Computed values

- bare Ru(0001), tricarbonyl(trimethylenemethane)ruthenium adsorbed on a full inhibitor layer of methanesulfonic acid (bound by MeSO3H → CH3SO3* + ½ H2; 5.7 per nm²), less one molecule per cell,, 1.57 nm² cell, gas at 10 Pa: transition-state theory on r2SCAN+rVV10 (remark: not checked against measurements; with estimated vibrations) log10 θeq of the intact molecule at 250 °C, neglecting reactions -8.1